First-principles data

Al2O3 on 4H-SiC(0001), Al atom (bonded to 2 O at 1.77 to 1.78 Å and 1 C at 1.97 Å; 1.9 Å from the defect's centre; 1.1 Å into the amorphous Al2O3 from the interface at the C face (000-1) of 4H-SiC) at an O vacancy (charge 0; 1.8 Å into the amorphous Al2O3 from the interface at the C face (000-1) of 4H-SiC) in a stack | HSE06 (remark: one small model of the interface) | IAO atomic charge of aluminum in the electronic ground state: 1.02 e
amorphous Ga-Zn-O with Ga:Zn = 5:1, Ga atom (neighbours O at 1.83, 1.85, 1.86 and 1.89 Å; nearest metal Zn at 3.12 Å; 2.65 Å from the defect) at interstitial H (charge 0; as unbonded H; nearest metals Zn at 2.4 Å, Ga at 2.6 Å, Ga at 2.7 Å, Ga at 2.7 Å and Ga at 2.8 Å) | HSE06 on r²SCAN geometries (remark: a learned potential made the glass; this method's Ga and In couplings were 30 to 70% too small in two measured radicals; the isotropic part lacks core polarization; this form is never the stable one in HSE06) | ⁶⁹Ga isotropic hyperfine coupling constant: -30.5 MHz | ⁶⁹Ga principal hyperfine coupling (smallest in magnitude): -29.4 MHz | intermediate-magnitude principal value of the ⁶⁹Ga hyperfine tensor: -30.6 MHz | largest-magnitude principal component of the gallium-69 hyperfine interaction: -31.4 MHz
monolayer WSe2, etch step ClF3(g) → ClF2 (near the surface, with no covalent bond to it) + F (on 1 Se), where the ClF2 is held as an anion (ClF3 breaking its Cl-F bond), simulation cell of 1.51 nm² | r²SCAN+rVV10 (remark: not checked against measurements) | adsorption energy ΔE_ads of the unreacted species (more negative = more strongly bound): -0.45 eV | ΔE (separated reactants → product): -0.64 eV
cubic diamond (carbon), aluminum–vacancy defect pair (Al_C–V_C), total magnetic moment 0 μB for q = +1 and 1 μB for q = 0 | r2SCAN | configuration coordinate displacement ΔQ for the +1/0 transition: 0.19 amu^½ Å | max. atomic displacement, +1/0: 0.02 Å
HfC (hafnium carbide) [Fm-3m, cubic], vacancy-mediated chromium diffusion, Hf-site substitutional–vacancy pair, vacancy also on the Hf site | PBEsol on r²SCAN geometries (remark: the same calculation in r2SCAN missed its lab check; a lower path may be missing) | extrinsic diffusion activation energy (fixed vacancy concentration): 3.77 eV
baddeleyite (zirconia), scandium–tantalum defect pair (Sc_Zr–Ta_Zr), charge -1, spin 1/2, about C1 symmetry, nucleus: Zr with 7 O at 2.06 to 2.26 Å, 3.47 Å from the atom with the most spin | PBEsol on HSE06 geometries (remark: hardly checked against measurements for such a metal; the isotropic part lacks core polarization) | ⁹¹Zr dipolar hyperfine term T (A∥ = a_iso + 2T): -1.17 MHz
N-decorated O vacancy near the interface of amorphous Al₂O₃ on amorphous InGa₃Zn₂O₈, 0.4 Å into the a-Al₂O₃ from interface 2 | r2SCAN (remark: one site in one model; includes a wider rearrangement of the stack; a lower structure may be missing; the defect moves or rebonds away from this site; an unsure charge correction; not checked against measurements) | binding energy of N relative to a free N atom (positive if bound), Fermi level at the VBM of amorphous InGa₃Zn₂O₈: 6.04 eV
SiI2N(CH3)2 adsorbed on Si-terminated ZrSi2(021) (axes c < a < b) | rev-vdW-DF2 (remark: some starts fell apart, so it may be short-lived) | shortest N–Si bond length between adsorbate and surface: 2.03 Å | shortest Si–Zr bond length between adsorbate and surface: 2.64 Å | nearest-neighbor distance from adsorbate Si to surface Si: 2.75 Å | shortest I–Si bond length between adsorbate and surface: 2.75 Å | shortest I–Zr bond length between adsorbate and surface: 3.06 Å | r_max(C–N), adsorbate-internal bonds: 1.49 Å
Si₀.₅Ge₀.₅(100) with OH on each dimer's Si and H on its Ge, alternating sides along the row, recoil ejection of Si(OH) from the surface, Si(OH) kicked as a whole normal to and out of the surface, 2 Si-Si and 1 Si-Ge bonds to the surface, Si lying 2.18 Å below the top atom, 1.22 nm² lateral cell, 0 K | r2SCAN (remark: not checked against measurements) | single-point removal energy of neutral Si(OH) with no geometry optimization: 6.13 eV
Al₃InAs₄ [P-43m, cubic], cobalt substituting for aluminum, ordered alloy | HSE06 (remark: this method missed its lab check on levels) | 300 K emission peak width (FWHM) for capture of a CBM electron by the 0 charge state: 0.21 eV
alpha-Al2O3 [R-3c], interstitial Ru, charge +3, spin 1/2, about C1 symmetry, nucleus: Al with 6 O at 1.85 to 1.99 Å, 3.37 Å from the atom with the most spin, the higher in isotropic coupling's size of 2 such | HSE06 (remark: the sign means little, as η is near 1) | ²⁷Al nuclear quadrupole coupling constant (NQCC): 1.39 MHz | asymmetry parameter η: 0.94
reaction CH₂CHCH* → CHCHCH* + H* on Ni-terminated δ-Ni₂Si(100) (axes b < a < c) precovered with 15.3 Si per nm², in-plane cell area 1.05 nm² | rev-vdW-DF2 (remark: not checked against measurements; the surface itself rearranges) | surface reaction energy ΔE, each adsorbate in its own cell: 0.27 eV